Simulation summary

YBiO2Cl2 in Pmm2, 3 + 3 superlattice / DFT-LDA / mean distance from Bi to its 4 nearest neighbours 2.267 Å
MAX-phase V2GaN / DFT (PBE) / formation energy -0.8 eV per atom
LaPtGe in I41md / PET-OMat-S (machine-learned potential) / volume 23 Å³ per atom
InSbSe2Te, 2D sheet, two monolayers in the same orientation, tellurium above selenium / RPBE+D3 (remark: doubtful: the gap is so narrow that the bands may be crossed or inverted) / calculated smallest direct gap 0.601 eV